When GaCr8Te16 (P-3m1) is calculated with r²SCAN+rVV10, the exfoliation energy is 30.0 meV/Å² and the exfoliation energy without the dispersion term is 12.4 meV/Å². We ran r²SCAN+rVV10 on the tantalum sulfide Ta4S9 (R3m) and found that its exfoliation energy is 14.3 meV/Å².